DFT results

formula, symmetry, method, result
cristobalite-He II (HeSiO2), -, r2SCAN, ΔH_f -2.25 eV per atom
AuNi6W, "P4/mmm, No. 123", r2SCAN, plasma frequency ω_p 2.96 eV; root mean square (RMS) electron velocity on the Fermi surface 3.34 ×10⁵ m/s; product of resistivity and mean free path 20.2 ×10⁻¹⁶ Ω m²; minimum plasma energy ħω_p 1.65 eV; largest intraband plasma frequency 3.43 eV; product of bulk resistivity and mean free path (ρ_0λ) along the optimal axis 15.5 ×10⁻¹⁶ Ω m²